Calculated properties

Ba2HfTiO6 (Fm-3m, cubic); PBE (remark: doubtful: it includes the strain energy of another functional's geometry); ΔEf -3.25 eV per atom
lithium gallate (P3m1, trigonal); GW (G0W0@PBE); computed lowest direct bandgap 2.491 eV [experiment: LiGaO2 (orthorhombic, Pna21): band gap = 5.6 eV]
BaCaHf2O6 (I-42m), at 3 GPa; r2SCAN+D3(BJ)-ATM; average volume per atom 13.4 Å3/atom
Ca2TiMnO6 (Fm-3m, cubic); SevenNet-0 (machine-learned potential) (remark: not the ground state; without LO-TO splitting); top zone-centre optical mode 807 cm^-1